Simulation summary

* gas-phase dissociative electron attachment e⁻ + C6H5Cl → Ph + Cl⁻, parent molecule: chlorobenzene: r2SCAN-D4//ωB97X-D3(BJ) (remark: not checked against measurements) Eth (thermochemical, 0 K) 0.45 eV
* baddeleyite-type HfO2, substitutional Ni impurity at the Hf site, lowest-energy configuration for each charge state: DD-r2SCAN (remark: the spin is unsure; the supercell may bias an open shell's anisotropy; not checked against measurements) biaxial strain coefficient of the formation energy, (001) plane, tensile strain positive, charge state q = 0 107 meV/%, dE_f/dε (uniaxial stress ∥ [100], tensile ε > 0, q = 0) -11 meV/%
* the gas-phase dissociation Si(iPr)F3 → SiF3 + iPr: B2GP-PLYP-D3(BJ)//ωB97X-D3(BJ) (remark: not checked against measurements) bond dissociation energy D_0 3.93 eV
* amorphous InGaZnO4 bearing 6.9 OH groups per square nanometer, C atom (bonded to 3 H and O) of intact adsorbed MeOH, surface concentration Γ = 0.86 nm⁻²: r2SCAN ΔSCF on r2SCAN+rVV10 geometries (remark: its lab check passed, but had no case like this; one small patch, and a learned potential made the glass; the surface is metastable, as it has a lower form; at best metastable, as a reacted form is lower) carbon 1s ionisation energy referred to the adsorbate-free surface's vacuum level after calibration against a single measured line 291.74 eV
* amorphous In-Zn oxide (In:Zn = 1:3), Zn atom (bonded to 4 O; 3.59 Å from the defect) at an O vacancy holding one H (charge -1; as H on metal; the missing O was bonded to 1 In and 3 Zn; nearest metals Zn at 1.5 Å, Zn at 1.8 Å, In at 2.0 Å, Zn at 2.5 Å and Zn at 3.1 Å): LAK on r2SCAN geometries (remark: such values missed their lab check; a learned potential made the glass; it may ionize in a larger cell; metals trap two of the electrons, and in HSE06 such forms are almost never as stable as charge +1) ⁶⁷Zn NMR quadrupolar coupling parameter C_Q 24.8 MHz
* amorphous phase of In-Ga-Zn-O with 2:1:2 cation stoichiometry, Zn atom (bonded to 5 O; 2.66 Å from the defect) at interstitial H (charge -1; as a hydroxyl; nearest metals Ga at 2.3 Å, In at 2.4 Å, Zn at 2.7 Å, In at 2.7 Å and Zn at 2.8 Å): LAK on r2SCAN geometries (remark: such values missed their lab check; a learned potential made the glass; it may ionize in a larger cell; metals trap two of the electrons, and in HSE06 such forms are almost never as stable as charge +1) ⁶⁷Zn NMR quadrupolar coupling parameter C_Q -17.6 MHz
* gas-phase dissociative ionization e⁻ + HfCp(NMe2)2 → HfCp(NMe2) + NMe2⁺ + 2 e⁻: ωB97M-V//ωB97X-D3(BJ) (remark: not checked against measurements; spin-contaminated; a ground state's spin is unsure; the ion is taken intact, though it has a lower isomer) Eth (thermochemical, 0 K) 12.69 eV
* an isolated pair of neutral Zn and W atoms, lowest electronic state found, classical scattering by the repulsive part of the potential, by centre-of-mass energy: scalar-relativistic MP2 (remark: not checked against measurements; less sure, as one determinant describes the pair poorly) MTCS at 100 eV 4.36 Å², MTCS at 300 eV 2.79 Å²